[PET-OMat-S (machine-learned potential)] hexagonal CaLaPd₄Ge₂ (112̄0) [P6̄m2], 4.3 Å thick: γ_surf = 0.80 J/m2
[PET-OMat-S+D3(BJ) (machine-learned potential)] tetragonal Rb₂GeBr₂I₂ (1 0 0) [I4/mmm], 13.6 Å thick: γ_surf = 0.21 J/m2
[MACE-MPA-0 (machine-learned potential)] B19 VPt [Pmma], (001) surface, 4.7 Å film: γ_surf = 1.64 J/m2
[DFT (PBEsol)] tetragonal CeCuOTe (1 0 1) [P4/nmm], 11.1 Å thick: γ_surf = 0.64 J/m2
[DFT (r2SCAN)] rhombohedral Co₂Ni₃ (101̄1) [R3̄m], 8.4 Å thick: γ_surf = 2.59 J/m2
[DFT (r2SCAN)] MoPtPdNi [P4mm], (110) surface, 3.8 Å film: γ_surf = 2.29 J/m2
[DFT (PBEsol)] tetragonal Sr₂HfSnO₆ (1 0 0) [I4/m], 11.4 Å thick: γ_surf = 1.29 J/m2
[DFT (PBEsol)] trigonal CoNiW₂P₄ (101̄0) [P3̄m1], 8.6 Å thick: γ_surf = 2.16 J/m2
[DFT (r2SCAN)] Sr2ZrSnO6 [P21/c], (010) surface, 5.8 Å film: γ_surf = 1.25 J/m2
[PET-MAD-S 1.6 (machine-learned potential)] cubic Fr₂NaAlCl₆ (1 1 0) [Fm3̄m], 10.9 Å thick: γ_surf = 0.27 J/m2
[r²SCAN+D3(BJ)+SOC] MoRh2Al [P4/mmm], (110) surface, 9.9 Å film: γ_surf = 3.12 J/m2
[r²SCAN+SOC] orthorhombic AgNO₃ (0 0 1) [P2₁2₁2], 20.4 Å thick: γ_surf = 0.29 J/m2
[r²SCAN+SOC] beta-LiSn [I41/amd], (001) surface, 17.1 Å film (remark: doubtful: it includes the strain energy of another functional's geometry): γ_surf = 0.68 J/m2
[PET-OMAD-S (machine-learned potential)] tetragonal Ir₃Zn (1 0 0) [I4/mmm], 7.6 Å thick: γ_surf = 2.58 J/m2
[SevenNet-0 (machine-learned potential)] hexagonal HfMn₂ (101̄0) [P6₃/mmc], 4.2 Å thick: γ_surf = 2.24 J/m2
[hybrid DFT (HSE06)] CoPt5 [Cmmm], (010) surface, 17.4 Å film (remark: doubtful: it includes the strain energy of another functional's geometry): γ_surf = 1.94 J/m2